Simulation summary

DFT-PBE predicts that a (1 1 0) slab of elemental ruthenium (Ru) in Fm-3m (film 5.4 angstroms in thickness) has a γ_surf of 2.80 J/m^2. revPBE gives a (1 0 0) slab of IrCoSi₂ in P2₁ (film 9.1 angstroms in thickness) (remark: doubtful: it includes the strain energy of another functional's geometry) a γ_surf of 2.18 J/m^2. DFT-r2SCAN predicts that a (1 1 0) slab of AgPb in Pm-3m (film 10.3 angstroms in thickness) (remark: doubtful: it includes the strain energy of another functional's geometry) has a γ_surf of 0.51 J/m^2. SevenNet-0 (machine-learned potential) predicts that a (0 0 1) slab of β-iron tetraphosphide in C2/c (film 19.2 angstroms in thickness) has a γ_surf of 0.37 J/m^2. Experiment gives Ag (Fm-3m) a mean surface energy of 1.14 J/m² (crystal-vapour). PET-MAD-S 1.6 (machine-learned potential) gives a (0001) slab of 4H-metallic silver (film 7.0 angstroms in thickness) a γ_surf of 0.93 J/m^2. WC gives the (110) surface of B2 RuAl in Pm-3m (8.4 Å film) (remark: doubtful: it includes the strain energy of another functional's geometry) a γ_surf of 2.48 J/m^2. In experiments on Cu (Fm-3m), the mean surface energy is 1.73 J/m² (at high temperature, zero creep). DFT (LDA) gives a (0 0 1) slab of copper (Cu) (film 14.3 angstroms in thickness) (remark: doubtful: it includes the strain energy of another functional's geometry) a γ_surf of 2.00 J/m^2. Experiment gives Ni (Fm-3m) a mean surface energy of 2.385 J/m² (high temperature, printed temperature unit doubtful). MACE-MPA-0 (machine-learned potential) predicts that a (1 1 0) slab of nickel (Ni) (film 14.7 angstroms in thickness) has a γ_surf of 3.26 J/m^2.